[r2SCAN+rVV10] FeC6H2O4N2·2H2O (P-1): root-mean-square displacement of Fe along one axis at 298 K = 0.123 Å, root-mean-square displacement of C along one axis at 298 K = 0.118 Å, root-mean-square displacement of O along one axis at 298 K = 0.144 Å, root-mean-square displacement of N along one axis at 298 K = 0.118 Å, root-mean-square displacement of H along one axis at 298 K = 0.182 Å
[DFT-r2SCAN] LiZrNiGa (F-43m): root-mean-square displacement of Li along one axis at 298 K = 0.103 Å, root-mean-square displacement of Zr along one axis at 298 K = 0.064 Å, root-mean-square displacement of Ni along one axis at 298 K = 0.073 Å, root-mean-square displacement of Ga along one axis at 298 K = 0.071 Å
[DFT-r2SCAN] Zn2(TeO3)F2 (Pnma): root-mean-square displacement of Zn along one axis at 298 K = 0.085 Å, root-mean-square displacement of Te along one axis at 298 K = 0.076 Å, root-mean-square displacement of O along one axis at 298 K = 0.096 Å, root-mean-square displacement of F along one axis at 298 K = 0.104 Å
[DFT-r2SCAN] Cd2Ru(CN)6 (P-31m): root-mean-square displacement of Cd along one axis at 298 K = 0.107 Å, root-mean-square displacement of Ru along one axis at 298 K = 0.087 Å, root-mean-square displacement of C along one axis at 298 K = 0.106 Å, root-mean-square displacement of N along one axis at 298 K = 0.132 Å
[DFT-r2SCAN] LaSb3O9 (Cmcm): root-mean-square displacement of La along one axis at 298 K = 0.084 Å, root-mean-square displacement of Sb along one axis at 298 K = 0.055 Å, root-mean-square displacement of O along one axis at 298 K = 0.082 Å
[r2SCAN+rVV10] Bi2Se2S (R-3m): root-mean-square displacement of Bi along one axis at 298 K = 0.110 Å, root-mean-square displacement of Se along one axis at 298 K = 0.108 Å, root-mean-square displacement of S along one axis at 298 K = 0.112 Å
[DFT-r2SCAN] YAl7N8 (Cm): root-mean-square displacement of Y along one axis at 298 K = 0.063 Å, root-mean-square displacement of Al along one axis at 298 K = 0.060 Å, root-mean-square displacement of N along one axis at 298 K = 0.064 Å
[r2SCAN+U] CoTeO3 (Pnma): root-mean-square displacement of Co along one axis at 298 K = 0.081 Å, root-mean-square displacement of Te along one axis at 298 K = 0.069 Å, root-mean-square displacement of O along one axis at 298 K = 0.086 Å
[r2SCAN+rVV10] Ca2Bi2Se5 (P-3m1): root-mean-square displacement of Ca along one axis at 298 K = 0.097 Å, root-mean-square displacement of Bi along one axis at 298 K = 0.110 Å, root-mean-square displacement of Se along one axis at 298 K = 0.099 Å
[r2SCAN+rVV10] BaInAlTe4 (P4/nbm): root-mean-square displacement of Ba along one axis at 298 K = 0.136 Å, root-mean-square displacement of In along one axis at 298 K = 0.129 Å, root-mean-square displacement of Al along one axis at 298 K = 0.122 Å, root-mean-square displacement of Te along one axis at 298 K = 0.125 Å
[r2SCAN+U+rVV10] vivianite (Fe3(PO4)2·8H2O): root-mean-square displacement of Fe along one axis at 298 K = 0.091 Å, root-mean-square displacement of H along one axis at 298 K = 0.172 Å, root-mean-square displacement of P along one axis at 298 K = 0.081 Å, root-mean-square displacement of O along one axis at 298 K = 0.110 Å
[r2SCAN+rVV10] CaGa2Te4 (Cccm): root-mean-square displacement of Ca along one axis at 298 K = 0.143 Å, root-mean-square displacement of Ga along one axis at 298 K = 0.114 Å, root-mean-square displacement of Te along one axis at 298 K = 0.114 Å
[DFT-r2SCAN] ZrIn2 (I4_1/amd): root-mean-square displacement of Zr along one axis at 298 K = 0.077 Å, root-mean-square displacement of In along one axis at 298 K = 0.085 Å
[r2SCAN+U] NiPdF6 (R-3): root-mean-square displacement of Ni along one axis at 298 K = 0.078 Å, root-mean-square displacement of Pd along one axis at 298 K = 0.069 Å, root-mean-square displacement of F along one axis at 298 K = 0.101 Å
[DFT-r2SCAN] SrMgIn3 (I-4m2): root-mean-square displacement of Sr along one axis at 298 K = 0.125 Å, root-mean-square displacement of Mg along one axis at 298 K = 0.126 Å, root-mean-square displacement of In along one axis at 298 K = 0.116 Å
[r2SCAN+U] Na2CrCl4 (P21/c): root-mean-square displacement of Na along one axis at 298 K = 0.173 Å, root-mean-square displacement of Cr along one axis at 298 K = 0.129 Å, root-mean-square displacement of Cl along one axis at 298 K = 0.139 Å